Formula	Space group	Functional	Cell volume per atom [Å³/atom]
CsO$_8$Ru$_2$Tl	C2/m	r²SCAN	19.8
TaTe$_6$Zr$_2$	C2/m	r2SCAN+rVV10	29.6
Mo$_2$Nb$_3$Pd	P4/mmm	r²SCAN	16.7
CaCu$_6$Pd$_6$	Immm	r²SCAN	14.2
Sc6Rh7Al16	Fm-3m	r²SCAN	16.0
Cr4InGaN2	P-6m2	r²SCAN	12.5
Mg$_6$SnZn$_2$	Immm	r²SCAN	20.9
C$_3$Eu$_2$O$_9$	C2	r²SCAN	14.3